1. BaTaF7 (P2_1/m): DFT-r2SCAN gap slope with pressure 1.5 meV/GPa, computed gap slope with log volume -0.07 eV, hydrostatic bulk modulus 43.8 GPa